Computed values

Compound	Space group	System	Theory	Calculated band-gap energy [eV]
Si₂CGe	P-4m2	uniaxially strained by -1% along [100]	SCAN+rVV10	0.00